DFT results

compound  symmetry  case  method  calculated smallest direct gap [eV]  expt.
MgBeZn2Se4  P3m1  -  HSE06  3.005  -
cubic Be4Se3O  P-43m, cubic  on the lattice of Be4S3O  r2SCAN0+SOC  3.300  -
triclinic Cd2Zn4SeS5  P1, triclinic  +3% uniaxial strain along [001]  DD-RSH-CAM  3.128  -
tetragonal ordered BaS0.5Se0.5  P4/mmm, tetragonal  on the lattice of Sr2SSe  SCAN0  3.456  -
cubic HfAuGa  F-43m, cubic  -  PBEsol0  1.947  -
rhombohedral Ga2In2AlN5  R-3m, rhombohedral  -  DD-PBE0  2.400  -
rhombohedral MgZn3SeTe3  R3m, rhombohedral  -  evGW0@r2SCAN  2.754  -
Pb2HfGeN4  Cm  -  OFR2  2.390  -
tungstenite (tungsten(IV) sulfide)  P63/mmc, hexagonal  at 3 GPa  HSE06+D3(BJ)  2.309  WS2 (P63/mmc) at ambient pressure: smallest direct gap 1.98 eV (300 K, A exciton transition energy, exciton binding not added)
CaBe2N2  I4/mcm  -  MN12-SX  4.075  -
cubic ordered Mg0.75Zn0.25O  Pm-3m, cubic  at 5 GPa  HSE06  5.541  -
orthorhombic Ba2CaF6  Immm, orthorhombic  -  MS0  7.376  -
tetragonal Ga2AlAs3  I-4m2, tetragonal  -  AM05  0.852  -
monoclinic AlCl2I  C2/m, monoclinic  on the lattice of GaCl2I  evGW0@r2SCAN  6.983  -
SrMg2S3  P-3m1  -  LDA  2.707  -
K3TaSeTe3  R3m  +1.6% uniaxial strain along [1-100]  DD-r2SCANH  2.753  -